Simulation summary

| Crystal | Space group | System | Theory | Remark | Surface energy [J/m^2] |
|---|---|---|---|---|---|
| CoCu | P-6m2 | (11-20) surface, 7.4 Å film | DFT-PBEsol | - | 2.31 |
| ZnAl2(10-10) surface | P-3m1 | 7.3 Å thin film | MACE-MPA-0 (machine-learned potential) | - | 0.76 |
| GaAlP2(11-20) surface | P3m1 | 5.7 Å thin film | PET-OMAD-S+D3(BJ) (machine-learned potential) | - | 1.19 |
| zirconium silicon sulfide(100) surface | P4/nmm | 12.4 Å thin film | DFT-PBEsol | doubtful: it includes the strain energy of another functional's geometry | 1.79 |